freestanding (001)-oriented monoclinic Hf0.5Zr0.5O2 (P21/c) thin film with a thickness of 6 cation layers, Hf and Zr in alternate planes, 2×1 cell, bare, doped with 1 N for O and 1 F for O per 53 Å² cell, dopants in the middle layers
functional: r2SCAN+rVV10
remark: not checked against measurements
mean number of cations bound to F: 3
mean bond length of F: 2.230 Å
mean Bader charge of F: -0.80 e
mean number of cations bound to N: 4
mean bond length of N: 2.140 Å
mean Bader charge of N: -1.68 e